First-principles data

Calculations on a substitutional Zn atom complexed with Co at an interstitial site (Zn_Si–Co_i) in diamond cubic silicon (charge 0, spin 1/2, about Cs symmetry, nucleus: Si with 4 Si at 2.36 to 2.39 Å and 1 Co at 2.84 Å, 2.84 Å from the atom with the most spin) with HSE06 (remark: the ground state is unsure; may be spin-contaminated; the isotropic part lacks core polarization) yield a smallest-magnitude principal value of the ²⁹Si hyperfine tensor of -17.5 MHz, a ²⁹Si principal hyperfine coupling constant (intermediate in magnitude) of -18.5 MHz and a ²⁹Si A-tensor eigenvalue of greatest magnitude of -21.4 MHz.
Calculations on B on C's site next to B on C's site in 3C-SiC (F-43m) (3C polytype, charge -1, spin 1/2, about C2v symmetry, nucleus: Si with 3 C at 1.89 to 1.91 Å and 1 B at 1.96 Å, 1.96 Å from the atom with the most spin, mean of 2 alike) with HSE06 (remark: the isotropic part lacks core polarization) yield a smallest-magnitude principal value of the ²⁹Si hyperfine tensor of -45.3 MHz, a ²⁹Si principal hyperfine coupling constant (intermediate in magnitude) of -47.4 MHz and a ²⁹Si A-tensor eigenvalue of greatest magnitude of -83.0 MHz.